According to PBEsol on r2SCAN+rVV10 geometries, a CoAl(001)/BaTiO3(001)/CoAl(001) capacitor (P4mm film, Co-terminated electrodes) under short-circuit boundary conditions (16 cation planes thick, ending in TiO2 below and BaO above, CsCl-type CoAl strained to fit the film, abrupt single-domain model, at the bottom electrode) (remark: the same calculation in r2SCAN+rVV10 missed its lab check; carriers spilled into the film in r2SCAN+rVV10, so barriers and fields reflect a pinned band edge, not the interface; sensitive to spin; includes any change in the interface's bonding) has a Φ_n(P away from electrode) − Φ_n(P toward electrode) of 0.55 eV.

At the r2SCAN+rVV10 level, CH4 on an a-SiO2 surface with an OH density of 4.1 nm⁻² (molecularly adsorbed at 0.69 per nm²) (remark: this method missed its lab check; one small patch, and a learned potential made the glass; the surface is metastable, as it has a lower form) shows an adsorption energy, negative when adsorption is favourable of -0.23 eV.

According to PBEsol, the band of the N-H stretch of hydrogen-bonded NH bonded to two Si (9 modes per cell) on β-Si3N4(0001) with 6.0 OH/nm² and 6.0 NH/nm² (simulation cell of 1.5 nm²) (remark: such values missed their lab check in r2SCAN+rVV10) has an intensity-weighted ⟨ν̃_harm⟩ of 3213 cm-1.

According to rev-vdW-DF2, an ordered monolayer of the thiol C12H10S (R-SH → RS* + H*, R = biphenyl-4-yl, H* on a surface anion) on bare m-HfO2(-111) surface (Γ = 2.29 molecules nm⁻², 1/cell) (remark: not checked against measurements) has a per-molecule reaction energy ΔE_r (from the uncoated surface and gaseous reactant, ΔE_r < 0 favorable) of -2.33 eV and a monolayer formation energy per unit area from the uncoated surface and the gas (negative if favourable) of -5.3 eV/nm².

At the ωB97M-V//ωB97X-D3(BJ) level, gaseous IrCp(chd) (name: (1,3-cyclohexadiene)(cyclopentadienyl)iridium) shows a C 2p character of the vertically ionized orbital of 50 %, an Ir 5d character of the vertically ionized orbital of 41 % and a r_rms of the orbital vacated on vertical ionisation of 2.0 Å.

At the LAK on r2SCAN geometries level, an In atom (bonded to 5 O at 2.05 to 2.29 Å) in low-density amorphous InGaZnO4 (5.24 g/cm³) (melt-quench model no. 2, without defects) (remark: such values missed their lab check, which had only other elements; a learned potential made the glass) shows an indium-115 quadrupolar coupling C_Q of -186 MHz.

At the ωB97M-V/C-PCM//B3LYP-D4 level, the aqueous cleavage of the Ti-N bond of Ti(OH)3-NHTi(OH)3 (a cluster model of the oxidised surface of a nitride of Ti) by HF2⁻ with NH4⁺ (route starting with metal binding of the new group, in 1 M pre-associated etchant with 3 extra explicit solvent waters) (remark: this method missed its lab check; the metal has fewer neighbors than in many solids, so may react far more easily than its film; the metal may hold too few waters; ωB97M-V's barriers on metals are below measured ones; forms with a further bridge, which can be much lower, were left out) shows a Gibbs free energy barrier at 25 °C (largest rise from the reactants or any preceding minimum) of 37.2 kJ mol⁻¹ and a decadic logarithm of the Eyring–Polanyi rate per bond in s⁻¹ at 25 °C with the pre-formed etchant complex at 1 mol dm⁻³ of 6.3.

According to CCSD(T)//ωB97X-D3(BJ), the homogeneous gas reaction MoO2Br2 + H2 → MoH(O)(OH)Br2 (addition route) (remark: not checked against measurements) has a ΔH of reaction at 298 K of 61.7 kJ mol⁻¹.

According to CCSD(T)//ωB97X-D3(BJ), gaseous Sb(NH2)3 (name: triamidoantimony) (remark: not checked against measurements) has a first vertical ionization energy of 8.81 eV and an adiabatic ionization energy (AIE) of 8.22 eV.

According to detailed balance with unit sticking on rev-vdW-DF2, CoI2 on the Al/Co-terminated (110) surface of CoAl (remark: this method missed its lab check on binding energies) has a log10 k_des (s⁻¹) at 200 °C of -24.9, a log10 k_des (s⁻¹) at 300 °C of -17.5 and a log10 k_des (s⁻¹) at 400 °C of -12.3.

According to PBE0-D3(BJ), gaseous cyclo[CH2CH2CH2CH2CH2CH2CH2CH2] has an electric dipole moment of 0.04 D, a HOMO energy of -8.03 eV, a calculated HOMO-LUMO gap (E_LUMO − E_HOMO) of 7.88 eV, a zero-point vibration energy of 599.9 kJ mol⁻¹ and a standard molar entropy at 298 K of 359 J/(mol K).

According to r2SCAN-D4//ωB97X-D3(BJ), the reaction PtOF(g) + e⁻ → PtO⁺(g) + F(g) + 2e⁻ (remark: not checked against measurements; a ground state's spin is unsure) has a thermochemical threshold at 0 K of 13.97 eV.

At the PBEsol (partly with r2SCAN force constants) + T-matrix level, Fe_i in c-indium(III) oxide (charge state +3, 5 unpaired electrons) (remark: not checked against measurements; the defect's scattering is probably a little low; a weak resonance can come from the cell's size; leaves out scattering by the defect's spin or reorientation; rough, as an atom is too loosely held to be harmonic) shows a resonant frequency of phonon–defect scattering of 0.96 THz.

According to r2SCAN with semicore states, a Zn atom (bonded to 4 O at 1.90 to 2.04 Å) in amorphous In-Ga-Zn oxide (In:Ga:Zn = 3:1:2) (defect-free, quenched sample 7) (remark: such values missed their lab check; a learned potential made the glass) has an electric quadrupole interaction constant C_Q(⁶⁷Zn) of 15.1 MHz.

At the RPBE//rev-vdW-DF2 level, the dissociation of adsorbed CF2 into adsorbed CF and F on Rh(111) (remark: not checked against measurements) shows a reaction energy with each species adsorbed separately of -0.57 eV.

At the ωB97M-V//ωB97X-D3(BJ) level, the gas-phase dissociation Cu(acac)(SMe2) → Cu(SMe2) + acac (acac: acetylacetonato) (remark: not checked against measurements) shows a BDE(0 K) of 4.17 eV.

According to rev-vdW-DF2, the reaction Sc(Me-amd)* + H* → Sc* + HMe-amd* on Al/Sc-terminated Al3Sc(111) (HMe-amd: N,N'-dimethylacetamidine, Me-amd: N,N'-dimethylacetamidinate) (remark: this method puts whole depositions too far uphill) has a reaction energy with each species adsorbed separately of 1.52 eV.

According to a collision-limit estimate on r2SCAN-D4//PBE0-D3(BJ) with Lindemann falloff, the gas-phase reaction CH3CHCHCCH → CH3CHCCCH + H (remark: not checked against measurements) has a common logarithm of an upper bound to k in s⁻¹ at 300 °C, N2 bath gas at 100 Pa of -17.8.

At the PBEsol + Boltzmann transport with a constant mean free path level, CaRhIn (#62) (structure optimized with r2SCAN, axes chosen so that c > a > b) (remark: the same calculation in r2SCAN missed its lab check) shows an apparent charge-carrier density from the modulus of the mean Hall constant at 295 K of 1.94 ×10²² cm⁻³ and a μ_H/λ at 295 K (mean free path λ in nm) of 2.10 cm2/V·s.

At the PBE0-D3(BJ)//ωB97X-D3(BJ) level, gaseous C3H8 (name: propane) shows a first vertical ionization energy of 11.50 eV and an adiabatic ionization energy (AIE) of 10.55 eV.

At the PBEsol on rescaled r2SCAN geometries level, H_i in Zr (zirconium) (#194) (another low-energy configuration, H with 6 neighboring Zr, 2.27 Å from the closest Zr site of the perfect crystal) (remark: not checked against measurements) shows a ZPE-uncorrected site energy measured from the r2SCAN-preferred hydrogen site (4-fold coordinated by zirconium) of 0.01 eV.

According to a mean-field microkinetic model on r2SCAN+rVV10//rev-vdW-DF2 (worse than guessing on published processes), AB-type thermal Ru ALD on Ru(0001) (A = Ru(EtPh)(chd), B = H2) (doses: 10 Pa for 2 s then 100 Pa for 10 s, with 5 s purges, PhEt: ethylbenzene, chd: 1,3-cyclohexadiene) (remark: this model missed its lab check; the model has no sink for the precursor's carbon, so any that stays limits growth; no growth of Ru, with solid C favoured; that may be false, as this functional puts deposition too far uphill; not yet steady) has a net growth per cycle (GPC) of Ru at 200 °C of 0.0064 atoms/nm².

At the ωB97M-V//ωB97X-D3(BJ) level, the dipolar dissociation (DD) channel e⁻ + MoHCl → Cl⁻ + [MoH]⁺ + e⁻ (gas phase) (remark: not checked against measurements) shows a thermochemical threshold at 0 K of 7.86 eV.

At the r2SCAN-D4//ωB97X-D3(BJ) level, the dipolar dissociation (DD) channel e⁻ + GaCl3(OH2) → Cl⁻ + [GaCl2(OH2)]⁺ + e⁻ (gas phase) (remark: not checked against measurements) shows a thermochemical threshold at 0 K of 7.79 eV.